Calculated properties

Within r²SCAN, Ti2CoZn2 (space group I4/mmm) is found to have a mean atoms-in-molecules (AIM) charge on Ti of 1.15 e, a mean atoms-in-molecules (AIM) charge on Co of -1.34 e and a mean atoms-in-molecules (AIM) charge on Zn of -0.48 e.